DFT results

Q: What does revTPSS give for Ru3NbO8 [C2/m]?
A: The D(E) averaged from about 0.4 eV below to about 0.4 eV above EF is 0.691 states/eV per atom.

Task: estimate the DFT (PBEsol) result for InAlPt2Ta2 [P-4m2] (remark: without LO-TO splitting).
Answer: top zone-centre optical mode 296 cm^-1

Task: estimate the HSE06 hybrid DFT result for ZnSnPb2Te4 [R-3m].
Answer: D(E) averaged from about 0.2 eV below to about 0.2 eV above EF 0.019 states/eV per atom

Task: estimate the TASK result for Nb2Pb3O8 [R-3m].
Answer: calculated electronic band gap 4.4 eV
When Nb2Pb3O8 (phase not stated) is measured, the band gap is 2.72 eV.

Q: What does SevenNet-0 (machine-learned potential) give for TiMoIr4Ag2 [P-4m2]?
A: The lowest optical phonon frequency at Γ (imaginary shown as negative) is 54.53 cm^-1.

Task: estimate the DFT-LDA result for Zn2Be2STe3 [R3m].
Answer: calculated electronic band gap 0.7 eV

Q: What does DFT (PBEsol) give for SnCoIrMn [F-43m] (+2% uniaxial strain along [110])?
A: The mean atomic volume is 14 Å3/atom.

Task: estimate the r2SCAN meta-GGA result for Ni6AgCo [P2/m].
Answer: mean atomic volume 11 Å3/atom

Q: What does SCAN+rVV10 give for Cs5AuO2Te [P4/mmm] (-0.75% uniaxial strain along [001])?
A: The onset of the high-absorption region (α ≥ 10/μm) is 2.619 eV, the optical reflectance for 589 nm light is 13.48 %, the refractive index at a wavelength of 589 nm is 2.160, the extinction coefficient κ (λ = 589 nm) is 0.013, the refractive index at a wavelength of 193 nm is 1.455 and the extinction coefficient κ (λ = 193 nm) is 0.987.

Q: What does r2SCAN+D3(BJ) give for ReW2TaS8 [Cm] (+2% uniaxial strain along [001])?
A: The a is 24.66 Å, the lattice constant b is 3.216 Å, the lattice parameter c is 5.661 Å, the theoretical density is 7.532 g/cm³, the mean nearest-neighbor separation is 2.408 Å and the shortest S–neighbor distance in the first coordination shell is 2.393 Å.

Q: What does DFT-LDA give for Al2AgCuS3Te [Pm] (remark: doubtful: the gap is so narrow that the bands may be inverted)?
A: The electron effective mass is 0.18 m₀.

Q: What does HSE06 hybrid DFT give for Ag2Zn2AlGaTe6 [P1]?
A: The θD from elastic constants is 201.9 K.